Calculated properties

bare Mo(110), surface Mo atom (bonded to 10 Mo, and to Al of the adsorbate; level with the adsorbate-free surface's top heavy atom) beside intact adsorbed AlHMe2, coverage 0.89 per nm² by r²SCAN on r²SCAN+rVV10 geometries (remark: partly dissociated, with a bond stretched by over 18%; at best metastable, as a reacted form is lower) → ground-state Bader charge of Mo -0.17 e, Bader charge of Mo with the core hole (hole charge included) -0.63 e